Crystal	Space group	Case	Method	Remark	Result
monoclinic ordered In0.625Al0.375N	Pm	neutral In-on-Al antisite defect (InAl) (site 2 of 2), calculated in a cell of 32 atoms	HISS	-	computed max. energy gap near EF 2.573 eV; computed energy separation between the highest filled and lowest empty states 2.573 eV
orthorhombic KSmF4 (001)	Pnma	t_film = 15.3 Å	DFT-PBEsol	-	mean nearest-neighbour distance 2.348 Å; z_max − z_min of the slab's atomic positions 13.47 Å; closest atom–atom distance 2.225 Å
tetragonal Y4SbP2Bi	P4/mmm	-	DFT-HSE06	doubtful: it includes the strain energy of another functional's geometry	formation energy per atom -1.42 eV/atom
cubic ordered TiAgCuAl0.75Ga0.25	P-43m	-	DFT-PBEsol	-	electronic density of states near the Fermi level (within about 0.4 eV) 0.574 states/eV per atom; mixing enthalpy with respect to F-43m TiAgCuAl and F-43m TiAgCuGa 0.041 meV/atom
orthorhombic Ag2PdO2 (010)	Immm	t_film = 9.0 Å	DFT (LDA)	-	work function Φ 5.33 eV
CuZrBr6	C2	neutral H interstitial, 32-atom cell, from the pure elements	BEEF-vdW	doubtful: it includes the strain energy of another functional's geometry	formation energy 0.05 eV
TaRh6Pt5	Cmmm	Au substituting for Pt (site 2 of 3), 1 in 15	BEEF-vdW	doubtful: it includes the strain energy of another functional's geometry	energy of substitution 0.90 eV
Ca2B2SiO7	P-421m	(100) surface, 3.5 Å film	DFT-r2SCAN	-	electron affinity (EA) 1.38 eV
tetragonal LaAgIn5	P4/mmm	-	r2SCAN+SOC	-	electronic density of states near the Fermi level (within about 0.4 eV) 0.421 states/eV per atom
SrCa2ZnN	P4/mmm	neutral N interstitial, 30-atom cell, from the pure elements	DFT-PBEsol	-	formation energy -1.35 eV
trigonal PtSeTe	P-3m1	neutral Te-on-Pt antisite defect (TePt) (next to 3 Se and 3 Te), calculated in a cell of 36 atoms	DFT (LDA)	-	electronic density of states near the Fermi level (within about 0.4 eV) 0.365 states/eV per atom
monoclinic In5GaP4Sb2	Cm	neutral In-site vacancy (VIn) (site 1 of 5), calculated in a cell of 36 atoms	DFT-HSE06	-	computed energy separation between the highest filled and lowest empty states 0.000 eV
Al2WO6	P-31m	(11-20) surface, 7.2 Å film	DFT-PBEsol	doubtful: the cell's symmetry or starting geometry may have kept it from a lower structure	electron affinity (EA) 5.19 eV
monoclinic MgSc2CSn	P2/m	Cd dopant on a Mg site (CdMg), 1/6 substitution	r2SCAN+D3(BJ)-ATM+SOC	doubtful: it includes the strain energy of another functional's geometry	energy of substitution 1.22 eV
orthorhombic HfNb11 (010)	Cmmm	t_film = 13.9 Å	r2SCAN+SOC	-	work function Φ 4.58 eV
hexagonal RuIr	P-6m2	-	DFT-r2SCAN	-	electronic density of states near the Fermi level (within about 0.4 eV) 0.885 states/eV per atom